ordered Hf₁.₅Ti₀.₅Pd (P4mm), ε_biax = -0.8% in the (001) plane; HSE12s; calculated energy gap: 0.00 eV
BaClLuO₂ (P4mm), fixed BaLaO₂Cl cell; DFT-HSE06; calculated energy gap: 4.51 eV
PdSb₂Ti₆ (P6̄2m); HISS+SOC; calculated energy gap: 0.00 eV
SrBi2O6 (P-31m); DFT-HSE06; calculated energy gap: 2.77 eV; vs experiment: optical gap 2.0 eV (diffuse reflectance)
Al₂S₂Se₂Sr (Cccm), fixed SrGa₂S₂Se₂ cell; DFT-HSE06; calculated energy gap: 4.28 eV
CScSnZr (P6̄m2); DFT-r2SCAN; calculated energy gap: 0.00 eV
In4AlP4Sb (Imm2), +1.5% uniaxial strain along [010]; DFT-r2SCAN; calculated energy gap: 0.69 eV
MoSi2-type Au2Al (I4/mmm), +3% biaxial strain in the (110) plane, other dimensions held; r²SCAN+SOC; calculated energy gap: 0.00 eV; vs experiment: unstrained Au2Al (phase not stated): band gap 0 eV (metallic, no gap)
GeNaP (R3m); DFT-HSE06; calculated energy gap: 1.16 eV
Cu2CaSiS3Se (Cm); r²SCAN+SOC; calculated energy gap: 1.83 eV
O3-LiMoO₂, P = 4 GPa; DFT-HSE06; calculated energy gap: 0.00 eV
Ag₂RhTi (I4/mmm); PBEsol+SOC; calculated energy gap: 0.00 eV
Ag₃CuHfZn (R3m); N12; calculated energy gap: 0.00 eV
TiNbGe (P-62m); HSEsol; calculated energy gap: 0.00 eV
AlCa₃Ga₂NbO₁₄Si₂ (C2); r²SCAN+D3(BJ); calculated energy gap: 4.30 eV
Ca₃Cl₃P (Cmmm); RS-DDH; calculated energy gap: 3.46 eV